Crystal & System & Method & Remark & Dopant energy at the interface relative to that in bulk NiSi [eV] & Schottky barrier height change for electrons relative to the clean interface [eV] \\
\hline
substitutional La on the Ni site at the NiSi(101)/Si(111) interface & 1.95×10¹⁴ atoms/cm² & HSE06 hybrid DFT & another sort of site lies lower; a lone dopant may differ; an idealized interface; the same calculation in r2SCAN failed its lab check & -3.88 & -0.34 \\